Calculated properties

The reaction O-H* + SiI4 → O-SiI3* + HI (first ligand exchange) on (101)-oriented alpha-cristobalite SiO2 with a silanol number of 4.9 OH/nm2 (all single silanols) (periodic cell with a 1.63 nm² cross section) was studied in HSE06-D3(BJ)//r²SCAN+rVV10 with a CCSD(T) cluster correction (remark: r2SCAN+rVV10 missed its lab check on barriers), where its transition-state energy above the adsorbed reactants equals 1.16 eV, its ΔETS (vs. separated reactants) equals 0.32 eV, its activation barrier for the reverse reaction, starting from the adsorbed products equals 1.55 eV and its effective barrier with desorption included (largest climb from any state to a later one along the reaction path) equals 1.16 eV.